Simulation summary

Q: What does transition-state theory on HSE06-D3(BJ)//r²SCAN+rVV10 give for the reaction O-H* + HfCp(NMe2)3 → O-Hf(NMe2)3* + CpH (HfCp(NMe2)3 = (cyclopentadienyl)tris(dimethylamido)hafnium) on amorphous HfO2 with 6.7 OH/nm² (1.19 nm² cell, gas at 10 Pa) (remark: r2SCAN+rVV10 missed its lab check on sticking probabilities; a higher saddle may lie on the way; crowded by its periodic images; includes a rearrangement of the surface; one patch of a glass that a learned potential made; other bonds change too; with estimated vibrations)?
A: The log10 of the surface reaction rate constant relative to the adsorbed state, k in s⁻¹, T = 250 °C is 1.7.

Q: What does transition-state theory on HSE06-D3(BJ)//r²SCAN+rVV10 give for the reaction [C6H4N3]* + HfCp(NMe2)3 → NMe2* + [C6H4N3]Hf(C5H5)(NMe2)2 (HfCp(NMe2)3 = (cyclopentadienyl)tris(dimethylamido)hafnium) at a full inhibitor layer of benzotriazole (bound by benzotriazole + OH* → C6H4N3* + H2O; 2.1 per nm²) on amorphous SiO2 with 4.1 OH per nm² (1.45 nm² cell, gas at 10 Pa) (remark: not checked against measurements; an unconfirmed saddle; one patch of a glass that a learned potential made; the slab has a lower form; with estimated vibrations)?
A: The log10 of the surface reaction rate constant relative to the adsorbed state, k in s⁻¹, T = 250 °C is -2.7.

Task: estimate the transition-state theory on rev-vdW-DF2//r²SCAN+rVV10 result for the reaction N-H* + HfCl4 → N-HfCl3* + HCl at a full inhibitor layer of benzotriazole (bound by benzotriazole + NH2* → C6H4N3* + NH3; 3.4 per nm²) on amorphous Si3N4 with 4.3 NH2 and 4.3 NH per 100 Å² of surface (1.16 nm² cell, gas at 10 Pa) (remark: not checked against measurements; from a constrained structure, not a true saddle; its edge-sharing tetrahedra may be unusually reactive; one patch of a glass that a learned potential made; the slab has a lower form; with estimated vibrations).
Answer: log10 of the surface reaction rate constant relative to the adsorbed state, k in s⁻¹, T = 250 °C -7.5

Q: What does transition-state theory on optB88-vdW//r²SCAN+rVV10 give for the reaction [C2H5O]* + HfCl4 → Cl* + [C2H5O]HfCl3 at a full inhibitor layer of ethanol (bound by EtOH → C2H5O* + ½ H2; 5.7 per nm²) on Ru(0001) (clean surface) (1.57 nm² cell, gas at 10 Pa) (remark: not checked against measurements; a lower path may exist; from a constrained structure, not a true saddle; the top may be a constrained point on the way into the layer; with estimated vibrations)?
A: The log10 of the surface reaction rate constant relative to the adsorbed state, k in s⁻¹, T = 250 °C is 10.7.

Q: What does transition-state theory on rev-vdW-DF2//r²SCAN+rVV10 give for the reaction AlMe2(OiPr) → AlC4H10O* + CH3* (AlMe2(OiPr) = isopropoxodimethylaluminium) at a full inhibitor layer of bis(dimethylamino)dimethylsilane (bound by SiMe2(NMe2)2 → SiC4H12N* + C2H6N*; 1.3 per nm²), less one molecule per cell, on W(110) (clean surface) (1.48 nm² cell, gas at 10 Pa) (remark: not checked against measurements; with estimated vibrations)?
A: The log10 of the surface reaction rate constant relative to the adsorbed state, k in s⁻¹, T = 250 °C is 12.4.

Task: estimate the transition-state theory on optB88-vdW//r²SCAN+rVV10 result for the reaction O-[C4H12NSi]* + MoO2Cl2 → O-MoOCl2(O[C4H12NSi])* at a full inhibitor layer of bis(dimethylamino)dimethylsilane (bound by SiMe2(NMe2)2 + H* → SiC4H12N* + C2H7N; 1.8 per nm²) on amorphous Al2O3 with 7.2 OH/nm² (1.11 nm² cell, gas at 10 Pa) (remark: not checked against measurements; one patch of a glass that a learned potential made; the slab has a lower form; with estimated vibrations).
Answer: log10 of the surface reaction rate constant relative to the adsorbed state, k in s⁻¹, T = 400 °C -2.1